Calculated properties

compound	space group	system	theory	remark	result
SnGe3Pb8	P3m1	-	DFT (PBEsol)	-	lowest optical phonon at the zone centre (negative if imaginary) 13.73 cm⁻¹
HgZnCdSe3	Cc	under uniaxial strain of -2% in the [010] direction	hybrid DFT (HSE06)	-	volume 26.8 Å³/atom
TiMnRu2	P4/mmm	-	DFT (r2SCAN)	-	lowest optical phonon at the zone centre (negative if imaginary) 151.8 cm⁻¹
AsP3O4F4	P1	-	r2SCAN+D3(BJ)	-	volume 15.8 Å³/atom
BaBi2Al2O7	R32	-	DFT (r2SCAN)	-	volume 17.7 Å³/atom
Ga2AlBP4	Amm2	under uniaxial strain of -1.5% in the [010] direction	hybrid DFT (HSE06)	-	calculated band gap 1.63 eV
LiAuAl2S4	I-4	-	DFT (r2SCAN)	without LO-TO splitting	highest zone-center phonon 447 cm-1
MgZn4S4Te	R3m	-	B1WC	-	calculated smallest direct gap 1.286 eV
Cs4Na2PAs	P-6m2	-	r2SCANh	-	calculated smallest direct gap 1.138 eV
HfZrSi	P4/nmm	-	DFT (r2SCAN)	-	formation energy -0.63 eV/atom
Na2InGaH4	Amm2	+2.4% uniaxial strain along [001]	DFT (r2SCAN)	-	longest distance from Na to its first shell of neighbours 2.603 Å; mean transverse strain -0.254 %
NaRhSe2	P-3m1	-	PET-OMat-S (machine-learned potential)	-	shear modulus (Hill average) 28.85 GPa; Young's modulus (Hill average) 73.80 GPa; elastic constant C11 115.9 GPa; elastic constant C12 34.31 GPa; elastic constant C13 34.89 GPa; elastic constant C33 72.65 GPa